compound  system  method  remark  result
3C-gallium(III) phosphide  nearest-neighbor V$_{Ga}$–N$_{P}$ pair, charge -1, spin 1, about C3v symmetry, nucleus: Ga with 4 P at 2.34 to 2.37 Å, 2.34 Å from the atom with the most spin, mean of 3 alike  DD-PBE0 on HSE06 geometries  -  local spin population from Voronoi analysis 0.007 electrons
diffusion of the pair of substitutional W and a vacancy on Si sites in bulk fluorite NiSi2  -  DFT-r2SCAN  not checked against measurements  activation energy for migration 2.48 eV